Simulation summary

r2SCAN+rVV10 predicts that 2-atom Ag cluster on the clean buckled-dimer Si(100)-p(2×2) surface (most stable isomer lying flat on the surface) (remark: may include a change of the surface itself) has a d_min(Ag-Ag) in the cluster of 3.11 Å, a d_min to surface Si of 2.52 Å, a net Hirshfeld spin moment of the cluster of 0.0 Bohr magnetons and an adhesion energy relative to the free cluster frozen in its supported geometry (positive = bound) of 4.57 eV. r2SCAN on PBEsol geometries gives tin replacing iridium at the pure edge (1/2)⟨110⟩ dislocation in Ir (#225) (b = 1/2⟨110⟩, line direction ⟨112⟩, slip plane (111), defect spacing of 9.4 Å along the line) (remark: this method missed its lab check in other metals) a defect–dislocation interaction energy, with attraction counted as positive of 1.46 eV. binary-encounter-Bethe (BEB) theory on Hartree-Fock orbitals with an ωB97M-V threshold gives gaseous ReCl2 (name: rhenium dichloride) (remark: not checked against measurements; Hartree-Fock's electronic state may differ from DFT's) a Maxwellian electron-impact ionization rate coefficient at Te = 2 eV of 2.8e-16 m³/s, a Maxwellian electron-impact ionization rate coefficient at Te = 3 eV of 2.4e-15 m³/s, a Maxwellian electron-impact ionization rate coefficient at Te = 5 eV of 1.6e-14 m³/s and a Maxwellian electron-impact ionization rate coefficient at Te = 10 eV of 8.3e-14 m³/s. r2SCAN+rVV10 gives lone iron adatom on suspended monolayer graphene with a subnanometre pore of one missing C6 ring, its 6 rim atoms replaced by nitrogen (at the relaxed adatom position) a Bader charge on the Fe atom of 1.18 e and a r_min(Fe–N) of 2.06 Å. HSE06 (partly with r2SCAN force constants) + T-matrix and Boltzmann transport predicts that S on O's site in wurtzite ZnO (P63mc) (neutral, averaged over directions) (remark: the same calculation in r2SCAN missed its lab check) has a critical defect density nc for a 10% loss of lattice thermal conductivity (LTC) at 300 K of 4.2e+19 cm⁻³ and a critical defect density nc for a 50% loss of lattice thermal conductivity (LTC) at 300 K of 8.6e+20 cm⁻³. HISS predicts that the point defect N(O) in β-Ga₂O₃ (oxygen site having 3 gallium neighbours, mean distance 1.87 Å, excess of spin-up over spin-down worth 0 μB at charge +1 and 1 μB at charge 0) (remark: a lower electronic state was found; such values missed their lab check) has a lattice relaxation energy in charge state +1, starting from the relaxed structure of charge state 0 of 2.68 eV. ωB97X-D3(BJ) gives gaseous GeF(OH)3⁺ (doublet, cation of: fluorotrihydroxygermane) a Ge partial atomic charge (Hirshfeld) of 0.84 e, a F partial atomic charge (Hirshfeld) of -0.15 e, a lowest charge on any coordinated OH group from Hirshfeld population analysis of -0.01 e, a highest net Hirshfeld charge of any hydroxido ligand of 0.16 e, a Ge Hirshfeld spin population of 0.00 and a F Hirshfeld spin population of 0.00. DFT-HSE06 predicts that Va(Si)-mediated Ge(Si) diffusion in 4H-SiC (path: the lowest for long-range travel, charge 0) (remark: a rival form or path lies close; the pair may not be bound; the supercell may bias an open shell's anisotropy; not checked against measurements) has a strain derivative of the migration barrier for biaxial strain in the (001) plane (tensile positive) of -229 meV/%, a minimum strain derivative of the migration barrier over orientations, uniaxial stress along [100] (tensile strain positive) of -150 meV/% and a (∂Em/∂ε)_max over orientations, uniaxial stress along [100], tension positive of 8 meV/%. ωB97M-V//r2SCAN+rVV10 gives the etch step (*Si)SiCl3 → *SiCl + SiCl2(g) (SiCl2 leaving; once the site has reacted with 2 HCl) on Si₀.₅Ge₀.₅(100)-(2×1), with one Cl on each dimer atom (simulation cell with a 1.22 nm² cross-section parallel to the surface) (remark: r2SCAN+rVV10 missed its lab check on barriers; includes the strain of a crowded layer; one random arrangement of the alloy) an E_act of 1.76 eV and an ETS − E_products(ads) of 0.67 eV. rev-vdW-DF2 predicts that the reaction Al(CH3)BrCl* → Al(CH3)Cl* + Br* on Al-terminated Al3Ti(110) (remark: this method puts whole depositions too far uphill) has a reaction energy relative to isolated adsorbed species, without coadsorbate interactions of 0.14 eV. transition-state theory on optB88-vdW//r2SCAN+rVV10 gives the reaction C3H9Si* + H2 → C3H10Si + H* at a full inhibitor layer of hexamethyldisilazane (bound by SiMe3(NHSiMe3) + H* → SiC3H9* + SiC3H11N; 2.7 per nm²) on amorphous Al₂O₃ with 7.2×10¹⁴ OH/cm² (A = 1.11 nm², P = 10 Pa) (remark: r2SCAN+rVV10 missed its lab check on layers' densities and losses; one patch of a glass that a learned potential made; the slab has a lower form; with estimated vibrations) a log10 of the net rate per site in s⁻¹ at 150 °C, ignoring competing reactions of -25.1, a log10 of the net rate per site in s⁻¹ at 250 °C, ignoring competing reactions of -19.8, a log10 of the net rate per site in s⁻¹ at 350 °C, ignoring competing reactions of -16.3 and a log10 of the net rate per site in s⁻¹ at 450 °C, ignoring competing reactions of -13.7. DFT-r2SCAN gives an In atom (with a share of the trapped electrons; neighbours O at 2.15, 2.15, 2.28, 2.40 and 2.59 Å; nearest metal In at 2.90 Å; 2.73 Å from the defect) at interstitial H (charge -1; as a hydroxyl; nearest metals In at 2.6 Å, In at 2.6 Å, In at 2.7 Å, Ga at 2.8 Å and In at 2.8 Å) in amorphous mixed oxide of indium, gallium and zinc in the atomic proportions 2:2:1 (remark: such values missed their lab check, which had only other elements; a learned potential made the glass; it may ionize in a larger cell; metals trap two of the electrons, and in HSE06 such forms are almost never as stable as charge +1) a ¹¹⁵In quadrupolar coupling constant C_Q of 303 MHz and a ηQ of 0.21. RPBE-D3//r2SCAN+rVV10 gives SiMe3Cl adsorbed on bare InP(110) (coverage 0.68 per nm², intact) (remark: the same calculation in r2SCAN+rVV10 missed its lab check) an E_ads (negative for stable adsorption) of -0.50 eV. scalar-relativistic ωB97M-V gives a neutral Y atom interacting with a neutral Ir atom in vacuum (zero of energy at infinitely separated atoms, lowest electronic state obtained) (remark: not checked against measurements; lacks spin-orbit coupling, which matters here) an interaction energy at a separation of 1.8 Å of -1.397 eV and an interaction energy at a separation of 2 Å of -3.909 eV. DFT-PBEsol gives t-Hf₀.₅Zr₀.₅O₂:Sc (P42/nmc) with 6.25% Sc on the cation sublattice and 1.56% charge-compensating V_O on the O sublattice (zero stress, one Hf₁₅Zr₁₅Sc₂O₆₃ special quasirandom structure (SQS)) (remark: not checked against measurements) a pseudocubic short-axis length of 5.056 Å, a middle pseudocubic lattice parameter of 5.056 Å and a longest pseudocubic axis of 5.149 Å. DFT-r2SCAN gives an O atom (bonded to 2 In and 2 Zn; 2.64 Å from the defect) at interstitial H (charge +1; as a hydroxyl; nearest metals Ga at 2.4 Å, Zn at 2.5 Å, Zn at 2.6 Å, In at 2.9 Å and Zn at 2.9 Å) in InGaZnO₄ quenched into the amorphous state at 270 K ps⁻¹ (remark: such values missed their lab check; a learned potential made the glass; includes a lasting rearrangement of the glass) a C_Q(¹⁷O) of 2.04 MHz and a ηQ of 0.48. DFT-r2SCAN predicts that an O atom (bonded to 3 Ga; 3.28 Å from the defect) at an O vacancy holding two H (charge 0; as two H on metals; the missing O was bonded to 3 Ga; nearest metals Ga at 2.0 Å, Ga at 2.0 Å, Ga at 2.5 Å, Ga at 3.2 Å and Ga at 3.6 Å) in non-crystalline In-Ga oxide of metal composition In:Ga = 1:5 (remark: such values missed their lab check; a learned potential made the glass) has a C_Q(¹⁷O) of 4.36 MHz and a ηQ of 0.44. r2SCAN+rVV10//rev-vdW-DF2 predicts that H-covered IrAl(110) surface with Al/Ir termination (atomic H adlayer) (1.02 nm² of surface per periodic cell) (remark: not checked against measurements) has an adsorbate formation energy averaged over the layer, 1.0 nm⁻², with the chemical potential set by H₂(g) of -0.73 eV, an adsorbate formation energy averaged over the layer, 3.9 nm⁻², with the chemical potential set by H₂(g) of -0.82 eV, an adsorbate formation energy averaged over the layer, 5.9 nm⁻², with the chemical potential set by H₂(g) of -0.79 eV, an adsorbate formation energy averaged over the layer, 7.8 nm⁻², with the chemical potential set by H₂(g) of -0.77 eV, an adsorbate formation energy averaged over the layer, 11.7 nm⁻², with the chemical potential set by H₂(g) of -0.75 eV and an adsorbate formation energy averaged over the layer, 13.7 nm⁻², with the chemical potential set by H₂(g) of -0.73 eV. scalar-relativistic MP2 predicts that a neutral N atom interacting with a neutral Sn atom in vacuum (zero of energy at infinitely separated atoms, lowest electronic state obtained) (remark: not checked against measurements) has an interaction energy at a separation of 0.15 Å of 11432.2 eV, an interaction energy at a separation of 0.2 Å of 6657.2 eV, an interaction energy at a separation of 0.25 Å of 4131.8 eV, an interaction energy at a separation of 0.3 Å of 2707.0 eV, an interaction energy at a separation of 0.35 Å of 1869.4 eV and an interaction energy at a separation of 0.4 Å of 1347.3 eV. DFT-HSE06 gives the Cl(O)–Hᵢ pair in Cu2 O1 (#224) (energetically preferred configuration in each charge state) (remark: the supercell may bias an open shell's anisotropy; not checked against measurements) a shift of the defect formation energy on -1.5% hydrostatic volume change, q = +1, Fermi level pinned at the valence band maximum of 112 meV, a shift of the defect formation energy on +1.5% hydrostatic volume change, q = +1, Fermi level pinned at the valence band maximum of -124 meV, a formation energy relative to the unstrained crystal at -2% biaxial strain in the (001) plane, most stable orientation, defect charge +1, Fermi energy at the valence band edge of 73 meV, a formation energy relative to the unstrained crystal at +2% biaxial strain in the (001) plane, most stable orientation, defect charge +1, Fermi energy at the valence band edge of 32 meV, a formation enthalpy change of the defect in charge state +1 with uniaxial loading along [110] to -1% strain, preferred orientation, Fermi energy at the valence-band edge of 4 meV and a formation enthalpy change of the defect in charge state +1 with uniaxial loading along [110] to +1% strain, preferred orientation, Fermi energy at the valence-band edge of -24 meV. TASK predicts that an O-vacancy defect with H and F added, near the a-HfO₂/a-InGaZn₄O₇ heterointerface (0.6 Å deep in a-InGaZn₄O₇, measured from interface 1) (remark: one site in one model; shallow levels aren't counted) has a stable charge state across the a-InGaZn₄O₇ band gap of 2 e. r2SCAN+rVV10 predicts that a pseudomorphic Ta film on Al(110) has a biaxial misfit strain relative to fcc (110) at equal atomic volume (tensile positive) of -3.9 %. rev-vdW-DF2 on r2SCAN+rVV10 geometries gives one NH3 molecule in amorphous SiO2 of ordinary density, built by bond switching (at one cell's bottleneck, in a ring of 8 Si and 8 O atoms, centred 1.9 Å from the nearest atom of the undisturbed glass, closest contact N to Si 2.04 Å) (remark: not checked against measurements; the glass is a bond-switching model) an activation energy of permeability (peak of the lowest-barrier path across the glass, gas-phase reference) of 0.43 eV and a diffusion barrier (highest point on the lowest-barrier path through the glass, relative to the lowest-energy site) of 1.24 eV. RPBE gives Pd_5 supported on the 0.25 ML (2×2) phase of hcp-bound O on Ru(0001) (without surface reaction) (remark: the same calculation in r2SCAN+rVV10 missed its lab check; a larger cell may hold a lower, longer shape; rests on an intact structure that is metastable against reacting with the surface) an energy of the heaped or upright form less the flat-lying form of 0.72 eV.